When an iridium-on-gallium substitution (Ir_Ga) in monoclinic IGZO (#10) (ordered cation arrangement, net magnetization 1 μB (q = +3), 0 μB (q = +2)) is calculated with DD-r2SCAN + one-dimensional multiphonon theory with HSE06 coupling (remark: the repulsion is overstated; depends on where the coupling is taken; such values missed their lab check badly, and real capture can be far faster), the direct multiphonon-emission cross section for valence-band hole capture at 300 K, q = +2 is 4.1e-22 cm².
We ran RPBE-D3//r2SCAN+rVV10 on AlMe2(OiPr) adsorbed on dried amorphous SiO2, with strained, exposed Si and 1.4 free OH per nm² (intact molecule, surface coverage 0.69 nm^-2) (remark: the same calculation in r2SCAN+rVV10 missed its lab check; one small patch, and a learned potential made the glass; counts from the monomer, though the vapour can be largely dimers; the surface is metastable, as it has a lower form; at best metastable, as a reacted form is lower in r2SCAN+rVV10) and found that its binding energy to the surface (negative if bound) is -1.85 eV.